At the DFT-r2SCAN level, K2LiVO4 [I-4] shows a net magnetic moment μ of 0.0 μ_B/atom.

At the r²SCAN+rVV10 level, Be(N3)Br [P21/c] shows a net magnetic moment μ of 0.0 μ_B/atom.

At the DFT-r2SCAN level, olivine lithium magnesium orthophosphate shows a net magnetic moment μ of 0.0 μ_B/atom.

At the DFT-r2SCAN level, NiSb3 [Im-3] shows a net magnetic moment μ of 0.0 μ_B/atom.